Zn₂AuLaSi (Imm2, #44) by DFT (PBEsol) => DOS near EF (about ±0.2 eV) 0.355 states/eV per atom, G_Hill 49.34 GPa, polycrystalline Young's modulus (Hill) 127.4 GPa, Drude plasma energy ħω_p averaged over directions 4.809 eV, direction-averaged resistivity scaling figure of merit (ρ0λ) 15.27 10⁻¹⁶ Ω m², Voigt-Reuss-Hill Poisson ratio ν_VRH 0.291
Mo₂WO₈ (P3̄m1, #164), +3% biaxial strain in the (0001) plane by hybrid DFT (HSE06) => calculated VBM–CBM gap 0.00 eV